Calculated properties

With transition-state theory on HSE06-D3(BJ)//r²SCAN+rVV10, we obtain for HfCl4 adsorbed on a full inhibitor layer of ethanol (bound by EtOH + OH* → C2H5O* + H2O; 4.1 per nm²) on amorphous TiO2 with 4.1 OH per nm² (1.46 nm² cell, gas at 10 Pa) (remark: not checked against measurements; one patch of a glass that a learned potential made; with estimated vibrations) a log10(θ) at adsorption-desorption equilibrium for the intact molecule, 250 °C, reactions ignored of 0.0.
With transition-state theory on optB88-vdW//r²SCAN+rVV10, we obtain for the reaction [C2H5O]* + Mo(PhEt)2 → [C2H5O]Mo(PhEt)* + PhEt (Mo(PhEt)2 = bis(ethylbenzene)molybdenum) at a full inhibitor layer of ethanol (bound by EtOH → C2H5O* + ½ H2; 6.7 per nm²), less one molecule per cell, on pristine (100) surface of TiN (1.78 nm² cell, gas at 10 Pa) (remark: not checked against measurements; the separated products may be too high; with estimated vibrations) a −k$_{B}$ d ln k$_{des}$/d(1/T) of the gaseous product at 250 °C of 0.58 eV and a log10 of the first-order rate constant for desorption of the gaseous product in s⁻¹ at 250 °C of 10.5.